Simulation summary

Compound, System, Theory, Remark, "E_TS(covered) − E_TS(clean), both relative to the gas phase [eV]"
reaction Ru(PhEt)(chd)* → Ru(cyclo[CH2CHCHCHCHCH])(PhEt)* + H* on Ru(0001) precovered with 7.5 NH per nm², "1.59 nm² cell, PhEt: ethylbenzene, chd: 1,3-cyclohexadiene", rev-vdW-DF2, this method missed its lab check on clean surfaces' barriers; it binds differently on the clean surface, 0.60
the reaction Mo(C6H6)2* + O* → Mo(C6H6)* + cyclo[CH(O)CHCHCHCHCH]* on Mo(110) precovered with 9.1 O per nm², 1.75 nm² cell, r2SCAN+rVV10//rev-vdW-DF2, "the same calculation in rev-vdW-DF2 missed its lab check on clean surfaces' barriers; the barrier may be far too high, as the path may not begin at the reactant's lowest pose; a lower path, on which other bonds change too, may exist; the clean surface's value is doubtful; DFT didn't follow the whole path; the clean surface's cell may differ in width; it binds differently on the clean surface", 1.12
the reaction Rh(acac)3* → Rh(CH3C(O)CHC(CH2)O)(acac)2* + H* on Rh(111) precovered with 23.5 B per nm², "1.57 nm² cell, acac: acetylacetonate", optB88-vdW//rev-vdW-DF2, the same calculation in rev-vdW-DF2 missed its lab check on clean surfaces' barriers; the layer has a lower arrangement that the search missed; the surface itself rearranges; the search may have missed a lower arrangement of the layer; the clean surface's cell may differ in width, 1.17